With GGA-PBEsol, we obtain for Ni7 Pt1 (Cmmm) (+2.4% equibiaxial strain in (001), other strain components zero) an avg. NN distance r_NN of 2.499 angstrom, a shortest Ni nearest-neighbour distance of 2.484 angstrom and a longest Ni bond length in the first coordination shell of 2.638 angstrom.